tetragonal (P42/nmc) ZrO2 with Ti on 9.38% of the cation sites, stress-free, one quasi-random Zr29Ti3O64 cell by r2SCAN+rVV10 (remark: the cell is held, and may deform if free) -> effective polar phonon frequency 210 cm-1
bare, unpassivated (-111) surface of the monoclinic polymorph of ZrO2, Hf atom (in Cl3Hf; bonded to 3 Cl, and to 2 O of the surface) of the adsorbed product of the step HfCl4 → HfCl3* + Cl*, adsorption density 0.75 nm⁻² by r2SCAN on r2SCAN+rVV10 geometries (remark: the product may have lower forms) -> Bader charge of Hf (ground state) 2.43 e, Bader charge of Hf (with the core hole, counting its charge) 2.48 e, adsorbate's gain of Bader electrons with the core hole (which overstates the charge transfer) 0.46
the aqueous reaction H2O2 + Ga(OH)2(OGaF2(H2O))(H2O) → GaF2(OOH)(H2O) + Ga(OH)3(H2O), undissociated molecules at 1 mol/L in pure water, no explicit solvent by ωB97M-V/C-PCM//B3LYP-D4 (remark: checked against only a few measurements) -> Gibbs energy of reaction at 25 °C 60.3 kJ/mol
Ti(CH3C(CH3)O) adsorbed on N/Ti-terminated TiN(100) by RPBE//rev-vdW-DF2 (remark: the same calculation in rev-vdW-DF2 missed its lab check) -> formation energy (against Ti(s), CH4(g), H2O(g) and H2(g)) 3.77 eV